Calculated properties

We ran r2SCAN on interstitial F in VSi2 [P6222] (remark: not checked against measurements) and found that its formation energy relative to that of F's most stable site (extreme V-rich limit, where a native defect costs no energy) is 1.60 eV, its formation energy relative to that of F's most stable site (extreme Si-rich limit, where a native defect costs no energy) is 2.68 eV and its formation energy relative to that of F's most stable site (chemical potentials midway between their two extremes) is 0.93 eV.
When gaseous AlH(OMe) (name: hydrido(methoxo)aluminium) is calculated with binary-encounter-Bethe (BEB) theory on Hartree-Fock orbitals with an ωB97M-V threshold (remark: not checked against measurements), the total electron-impact ionization cross section at 8 eV is 0.0804 Å², the total electron-impact ionization cross section at 10 eV is 0.491 Å², the total electron-impact ionization cross section at 12 eV is 0.840 Å², the total electron-impact ionization cross section at 15 eV is 1.78 Å², the total electron-impact ionization cross section at 20 eV is 3.46 Å² and the total electron-impact ionization cross section at 30 eV is 5.82 Å².
We ran B3LYP-D4/C-PCM with no outer waters on the uncharged aqueous species [Zr(C₂H₂O₃)(OH)₂(H₂O)₃] (distorted pentagonal bipyramidal, singlet, ligand bound by 1 alcohol O and 1 carboxyl O; ligand, in any protonation state: glycolate) and found that its bond length from Zr to the ligand's alcohol O is 2.047 Å, its bond length from Zr to the ligand's carboxyl O is 2.208 Å, its shortest bond length from Zr to hydroxide is 2.012 Å, its longest bond length from Zr to hydroxide is 2.053 Å, its shortest bond length from Zr to water is 2.317 Å and its longest bond length from Zr to water is 2.407 Å.
We ran r2SCAN+rVV10 on a C atom (in C3H7ClSi; bonded to 2 H and 2 C) of the adsorbed product of the step O-H* + O-Si(nPr)Cl2* → (O)2Si(nPr)Cl* + HCl (earlier: Si(nPr)Cl3 binds at O-H and loses Cl as HCl) on amorphous SiO₂ with 4.1 OH groups/nm² (coverage 0.69 per nm²) (remark: one small patch, and a learned potential made the glass; the surface is metastable, as it has a lower form; the product may have lower forms) and found that its bond length C-H is 1.09 Å, its shortest bond length C-C is 1.52 Å, its longest bond length C-C is 1.54 Å and its height above the adsorbate-free surface's top heavy atom is 1.9 Å.
We ran LDA on wurtzite GaN alloyed with La at 8.33% of the cation sites ((0001) film at +1% biaxial strain, one quasi-random Ga44La4N48 cell) (remark: the same calculation in HSE06 missed its lab check) and found that its computed band gap (counting any defect levels) is 1.58 eV.
We ran LAK on an O vacancy in a stack of orthorhombic Hf0.5Zr0.5O2 between TiN(111) electrodes (3.6 Å from the electrode's outer plane at interface 2, in the orthorhombic Hf0.5Zr0.5O2, at a site bonded to 2 Hf + 1 Zr, 6.3×10¹³ per cm²) (remark: one site in one model) and found that its number of Bader electrons that the electrode gains from the defect is 0.02.
When the first transition state in the aqueous cleavage of the Si-O bond of Si(CH3)3-OSiH3 (a cluster model of a low-k organosilicate) by NH3 (3 further explicit waters, etchant at 1 mol/L, associative path; at this point: Si-N forms) is calculated with B3LYP-D4/C-PCM, the Si-O distance (bond to the leaving group) is 1.753 Å, the magnitude of the imaginary frequency is 82 cm-1, the Si-N distance (forming bond) is 2.704 Å and the angle between the forming bond and the bond to the leaving group is 179 degrees.
When the reaction Ni(cyclo[CCHCHCHCH])(Cp)* → Ni(Cp)* + cyclo[CCHCHCHCH]* on Ni/Si-terminated NiSi(111) is calculated with harmonic transition-state theory on RPBE//rev-vdW-DF2 (remark: the saddle has no imaginary mode on a rigid slab), the log10 of the forward rate constant in s⁻¹ (200 °C) is 12.7, the log10 of the forward rate constant in s⁻¹ (300 °C) is 12.6, the log10 of the forward rate constant in s⁻¹ (400 °C) is 12.6 and the log10 of the backward rate constant in s⁻¹ (300 °C, per site at unit coverages) is 7.1.
We ran scalar-relativistic MP2 on the Si–Sr pair (neutral atoms, isolated) (lowest electronic state found, relative to the separate atoms) (remark: not checked against measurements) and found that its interaction energy (2 Å apart) is 2.663 eV, its interaction energy (2.2 Å apart) is 1.243 eV, its interaction energy (2.4 Å apart) is -0.197 eV and its interaction energy (2.6 Å apart) is -0.956 eV.
When Hf₂Ni₂Sn [P4/mbm] is calculated with r2SCAN (remark: the lattice has imaginary phonons at 295 K in one or more functionals), the lattice constant a is 7.0242 Å and the lattice constant c is 3.3774 Å.
When a normally bonded Si-Si pair near the interface between SiO₂ and the (001) face of Si₀.₅Ge₀.₅ constrained to the Si in-plane lattice parameter (1.6 Å into the Si0.5Ge0.5 from interface 1, total charge 0, reaction: Si-Si + HF → Si-F + H-Si) is calculated with RPBE + transition-state theory with a kT/h prefactor (remark: one path at one site in one model; not checked against measurements), the log10 of the zero-point-corrected forward rate per second (at 125 °C) is -8.7 and the log10 of the zero-point-corrected forward rate per second (at 400 °C) is 0.4.
We ran LAK on r2SCAN geometries on an O atom (bonded to 2 In, 1 Ga and 1 Zn; 3.23 Å from the defect) at an O vacancy holding two H (charge 0; as two H on metals; the missing O was bonded to 1 Ga and 2 Zn; nearest metals Zn at 1.5 Å, Zn at 2.7 Å, Zn at 2.8 Å, Zn at 3.5 Å and Ga at 3.5 Å) in amorphous InGaZnO4 (remark: such values missed their lab check; a learned potential made the glass; the structure isn't a minimum in HSE06; includes a lasting rearrangement of the glass) and found that its quadrupole coupling C_Q of ¹⁷O is -1.55 MHz.